MoSe2, sheet, +3% biaxial strain in its plane / PET-MAD-S 1.6 (machine-learned potential) / strain-induced change in total energy: 20.18 meV per atom / average in-plane stress (tensile positive): 3.196 N/m
CuSbOS in R3m, rhombohedral / DFT (PBE) / Hill-averaged shear modulus GH: 20.43 GPa / E_VRH: 55.90 GPa / elastic modulus C11: 147.2 GPa / elastic modulus C12: 118.3 GPa / elastic modulus C13: 28.97 GPa
SnGe2SeTe2 in P3m1, trigonal, under biaxial strain of -0.75% in the (0001) plane / DFT (PBEsol) / lattice strain Δd/d0 of the (0001) planes: 0.749 %
TiGeO4 in Pmn21, orthorhombic, fixed SnGeO4 cell / DFT (PBE) / hole effective mass (harmonic mean over directions): 1.713 m_0
NaLiTaNbO6 in R3, rhombohedral, under biaxial strain of +0.75% in the (0001) plane / PET-OMat-S (machine-learned potential) / mean atomic volume: 12.0 Å^3/atom
In4Al2P5Sb in Pm, -1.5% uniaxial strain along [001] / DFT (PBEsol) / mean atomic volume: 24.7 Å^3/atom
magnesium gallium aluminum oxide (Mg3GaAlO6) in R3m, rhombohedral, under uniaxial strain of +1.5% in the [0001] direction / r2SCAN+rVV10 / hole effective mass (harmonic mean over directions): 2.793 m_0 / strain-induced change in total energy: 1.705 meV per atom / uniaxial tensile stress (negative in compression): 3.403 GPa
B2AlAsSb2 in P3m1, trigonal / DFT (PBEsol) / density ρ: 5.188 g/cm3 / mean nearest-neighbor separation: 2.232 angstrom / unit cell dimension a: 3.787 angstrom / c-axis length: 9.460 angstrom / average nearest-neighbor distance at the 4-coordinate B site: 2.274 angstrom
tungsten tantalum oxide (WTaO4) in I-4m2, tetragonal, optimized under 12 GPa with F222 as input / DFT (PBE) (remark: doubtful: it includes the strain energy of another functional's geometry) / relative enthalpy ΔH vs. the I-4m2 polymorph: 0.020 meV per atom
Ga4SbAs2P in P-42m, tetragonal, under biaxial strain of +1% in the (001) plane / PET-OMAD-S (machine-learned potential) / mean atomic volume: 23.6 Å^3/atom
SbB2N3 in C2/m, monoclinic / DFT (PBEsol) (remark: doubtful) / mean atomic volume: 13.3 Å^3/atom
aluminum indium oxide (AlInO3) in R3c, rhombohedral / DFT (PBEsol) (remark: without LO-TO splitting) / maximum zone-center phonon frequency (no LO-TO splitting): 676 1/cm